DFT results

| compound | space group | case | method | remark | result |
|---|---|---|---|---|---|
| amorphous ternary oxide containing indium and gallium in a mole ratio of 1 to 2 | - | In atom (neighbours O at 2.07, 2.08, 2.09, 2.10 and 2.59 Å; nearest metal Ga at 3.14 Å; 2.73 Å from the defect) at interstitial H (charge +1; as a hydroxyl; nearest metals Ga at 2.3 Å, Ga at 2.7 Å, In at 2.7 Å, Ga at 2.8 Å and Ga at 2.9 Å) | LAK ΔSCF on r2SCAN geometries | not checked against measurements; a learned potential made the glass; includes a lasting rearrangement of the glass; without the cell's charged background, about 0.2 eV higher per unit of positive charge | core-level In 3d binding-energy shift (relative to its element's mean in the defect-free film) 0.28 eV |
| beta-Ga2O3 | C2/m | Li on Ga's site next to S on O's site, charge +1, spin 1/2, on the Ga site with 4 O at a mean 1.84 Å and the O site with 3 Ga at a mean 1.91 Å, about C1 symmetry, nucleus: Li with 4 O at 1.79 to 2.22 Å, 1 S at 2.47 Å and 1 Ga at 2.50 Å, part of the defect, 2.47 Å from the atom with the most spin | r2SCAN on HSE06 geometries | this charge is never the stable one | isotropic ⁷Li hyperfine coupling a -1.02 MHz; axial ⁷Li hyperfine coupling b (A∥ = a + 2b) 1.04 MHz; quadrupole coupling eQVzz/h of ⁷Li 0.33 MHz; net spin on the atom (in its Voronoi cell) -0.001 electrons |
| alpha-quartz GeO<sub>2</sub> | P3<sub>1</sub>21, no. 152 | germanium-site hafnium adjacent to a vacant germanium site (Hf<sub>Ge</sub>–Va<sub>Ge</sub>), charge -1, spin 1/2, about C1 symmetry, nucleus: Hf with 6 O at 1.97 to 2.57 Å, part of the defect, 2.57 Å from the atom with the most spin | hybrid DFT (HSE06) | the isotropic part lacks core polarization | principal ¹⁷⁷Hf hyperfine value (smallest in size) -4.54 MHz; principal ¹⁷⁷Hf hyperfine value (middle in size) -4.71 MHz; principal ¹⁷⁷Hf hyperfine value (largest in size) -5.29 MHz |
| gas-phase conversion of RhCl3 to Rh(CH3CH2O)Cl2 via protonolysis by CH3CH2OH with release of HCl | - | - | collision-limit rate theory on PBE0-D3(BJ)//ωB97X-D3(BJ) | the same calculation in ωB97M-V missed its lab check on rates; no saddle was found, and the real rate may be far lower; a ground state's spin is unsure | log10 of an upper bound on the rate constant in cm³ molecule⁻¹ s⁻¹ (100 °C, high-pressure limit) -11.6; log10 of an upper bound on the rate constant in cm³ molecule⁻¹ s⁻¹ (200 °C, high-pressure limit) -11.3; log10 of an upper bound on the rate constant in cm³ molecule⁻¹ s⁻¹ (300 °C, high-pressure limit) -11.1; log10 of an upper bound on the rate constant in cm³ molecule⁻¹ s⁻¹ (400 °C, high-pressure limit) -11.0 |
| a shorted capacitor of polar (Pca21) Hf0.5Zr0.5O2 (001) between O-ended IrO2(100) electrodes | - | 8 cation planes thick, ordered alloy, rutile IrO2 strained to fit the film, abrupt single-domain model, polarization counted from cubic fluorite, with 1/2 O removed for each outermost cation at its top interface, polarized away from the top interface | TASK on r2SCAN+rVV10 geometries | not checked against measurements | out-of-plane electric field in the film (negative if it opposes the polarization) -5.5 MV/cm |
| amorphous ternary oxide containing indium and gallium in a mole ratio of 3 to 1 | - | O atom (bonded to 3 In; 3.06 Å from the defect) at interstitial H (charge -1; as a hydroxyl; nearest metals Ga at 2.3 Å, In at 2.6 Å, In at 2.8 Å, Ga at 3.0 Å and In at 3.3 Å) | DFT (r2SCAN) | not checked against measurements; a learned potential made the glass; the structure isn't a minimum in HSE06; it may ionize in a larger cell; metals trap two of the electrons, and in HSE06 such forms are almost never as stable as charge +1; includes a lasting rearrangement of the glass; without the cell's charged background, about 0.2 eV higher per unit of positive charge; with the core hole its sign may differ | initial-state O 1s binding-energy shift (relative to its element's mean in the defect-free film) -0.19 eV; initial-state O 1s binding-energy shift (relative to the same atom without the defect) 0.10 eV |
| nitrided SiO<sub>2</sub> on Si<sub>0.75</sub>Ge<sub>0.25</sub>(110) with the in-plane lattice constant of Si | - | Si atom (bonded to 1 O at 1.62 Å, 1 N at 1.75 Å and 2 Si at 2.30 to 2.39 Å; 1.8 Å from the defect's centre; 0.8 Å into the Si0.75Ge0.25 from the interface) at an N dangling bond (backed by two Si) (charge 0; spin moment 1 μB; 0.2 Å into the Si0.75Ge0.25 from the interface) in a stack | PBEsol ΔSCF on HSE06 geometries | atoms' shifts narrowly missed their lab check; one small model of the interface; the mean of any spin-split line; the defect has rebonded away from its first site; the frozen core made Si's shifts 12% too large in test molecules | core-level Si 2p binding-energy shift (relative to the same atom without the defect) 0.70 eV |
| gas-phase conversion of WBr3F2 to WBr2F3 via protonolysis by HF with release of HBr | - | - | ωB97X-D3(BJ) | - | activation entropy at 298 K and 1 bar (from separated reactants, doublet path) -147.6 J/(mol K); zero-point contribution to the activation enthalpy (from separated reactants, doublet path) -4.4 kJ/mol |